With HSE, we obtain for rhombohedral Rb3K3TeS2Se3 [R3, no. 146] (-0.75% uniaxial strain along [1-100]) a calculated band-gap energy of 1.79 eV.
Measurements on unstrained LiNbO3 (trigonal, R3c) find a band gap of 4.2 eV (single crystal). Calculations on trigonal LN (+2% biaxial strain in the (0001) plane, other dimensions held) with LC-ωPBE yield a calculated band-gap energy of 10.47 eV.
Calculations on tetragonal Pd3Au [I4/mmm, no. 139] (at 8 GPa) with HSE yield a calculated band-gap energy of 0.00 eV.
Calculations on orthorhombic Ti2Zn3Ga [Pmm2, no. 25] with vdW-DF3-opt2 yield a calculated band-gap energy of 0.00 eV.